Calculated properties

amorphous Si3N4 with 4.3×10¹⁴ cm⁻² NH2 and 4.3×10¹⁴ cm⁻² NH, reaction N-H* + HfCl4 → N-HfCl3* + HCl at a full inhibitor layer of trichloro(propyl)silane (bound by Si(nPr)Cl3 + H* → SiC3H7Cl2* + HCl; 2.6 per nm²), less one molecule per cell,, at a gas pressure of 10 Pa, in a 1.16 nm² simulation cell; transition-state theory on rev-vdW-DF2//r2SCAN+rVV10 (remark: not checked against measurements; an unconfirmed saddle; its edge-sharing tetrahedra may be unusually reactive; one patch of a glass that a learned potential made; the slab has a lower form; with estimated vibrations); log10(k/s⁻¹) from the adsorbed state at 250 °C: -2.4